DFT results

compound & space group & case & functional & cleavage energy [J/m²] \\
\hline
rhombohedral YCl & No. 166 & two-dimensional crystal, 3-layer slab & PBE+D3(BJ) & 0.24 \\
Janus SnSSe & No. 156 & two-dimensional crystal, 2-layer slab & PBE+D3(BJ) & 0.36 \\
beta-ZrNI & - & two-dimensional crystal, 2-layer slab & optB88-vdW & 0.32 \\
monoclinic HfSSe & No. 11 & two-dimensional crystal, 2-layer slab & r2SCAN+D3(BJ) & 0.33 \\
ZrPCl & P3m1 & sheet, 1 layer & PET-OMAD-S+D3(BJ) (machine-learned potential) & 0.57 \\
4H-GaSe & - & two-dimensional crystal, 3-layer slab & PBE+D3(BJ) & 0.30 \\
CrPS4 & C2/m & sheet, 1 layer & rev-vdW-DF2 & 0.30 \\
Sn4S7Se & Cm & sheet, 2 layers & MACE-MPA-0+D3(BJ) (machine-learned potential) & 0.35 \\
orthorhombic Sb2Se3 & No. 62 & two-dimensional crystal, 2-layer slab & PET-OMat-S+D3(BJ) (machine-learned potential) & 0.53 \\
monoclinic ZrSnS2Se2 & No. 6 & two-dimensional crystal, 1 ML & PBE+D3(BJ) & 0.36 \\
berndtite (SnS2) & No. 164 & two-dimensional crystal, 1 ML & PBE+D3(BJ) & 0.32 \\
orthorhombic WMoO6 & No. 26 & two-dimensional crystal, 1 ML & rVV10 & 0.45 \\
ZrTiP2Cl2 & Pm & sheet, 2 layers & rVV10 & 0.37 \\
W3S5Se & Cm & sheet, 2 layers & PET-MAD-S 1.6+D3(BJ) (machine-learned potential) & 0.52 \\
trigonal HfSeTe & No. 156 & two-dimensional crystal, 2-layer slab & PBE+D3(BJ) & 0.48 \\
r-BN & R3m & sheet, 3 layers & rev-vdW-DF2 & 0.40 \\
tetragonal BaSnF4 & - & two-dimensional crystal, 1 ML & PBEsol+D3(BJ) & 0.55 \\
rhombohedral Sb2SeTe2 & No. 166 & two-dimensional crystal, 1 ML & SevenNet-0+D3(BJ) (machine-learned potential) & 0.47 \\
Bi2Sb2Se3TeS2 & Pm & sheet, 1 layer & MACE-MPA-0+D3(BJ) (machine-learned potential) & 0.36 \\
rhombohedral BiSbSTe2 & No. 160 & two-dimensional crystal, 3-layer slab & PBE+D3(BJ) & 0.60 \\
CdI2-type MgBr2 & P-3m1 & sheet, 2 layers & PBE+D3(BJ) & 0.22 \\
rhombohedral BiSbTe3 & No. 160 & two-dimensional crystal, 3-layer slab & r2SCAN+D3(BJ) & 0.33 \\
monoclinic HfZrS4 & No. 12 & two-dimensional crystal, 2-layer slab & r2SCAN+D3(BJ) & 0.35 \\
1T-TaS2 & - & two-dimensional crystal, 2-layer slab & PBE+D3(BJ) & 0.61 \\